{"compound": "MnN", "space_group": "P-4m2", "method": "r2SCAN", "calculated band gap [eV]": 0.0}
{"compound": "VO(AsO4)·2H2O", "space_group": "Pc", "method": "HSE06", "calculated band gap [eV]": 4.0}
{"compound": "β-Si3N4", "measured": "Si3N4 (amorphous): band gap 5.0 eV (stoichiometric)", "method": "HSE06", "calculated band gap [eV]": 5.8}
{"compound": "Li3NbS4", "space_group": "I4_1/amd", "method": "HSE06", "calculated band gap [eV]": 2.0}
{"compound": "GeS2", "space_group": "Ibam", "measured": "GeS2 (phase not stated): band gap 3.4 eV", "method": "HSE06+D3", "calculated band gap [eV]": 2.9}
{"compound": "ordered CuGaW1.5Mo0.5O8", "space_group": "Pc", "method": "HSE06", "calculated band gap [eV]": 1.8}
{"compound": "Ti3TaVO11", "space_group": "P2_1/m", "method": "r2SCAN+rVV10", "calculated band gap [eV]": 1.1}
{"compound": "ordered Ba0.5Sr1.5TiGeO6", "space_group": "Pn-3m", "method": "HSE06", "calculated band gap [eV]": 4.4}
{"compound": "Zn3Be4O7", "space_group": "Cmc2_1", "method": "DD-RSH-CAM with spin-orbit coupling", "calculated band gap [eV]": 6.9}
{"compound": "Ca2ZrO4", "space_group": "Pbam", "method": "r2SCAN", "calculated band gap [eV]": 4.4}
{"compound": "MgSO4", "space_group": "I4_1/a", "method": "HSE06", "calculated band gap [eV]": 7.2}
{"compound": "TiW2N4", "space_group": "P-3m1", "method": "r2SCAN", "calculated band gap [eV]": 0.0}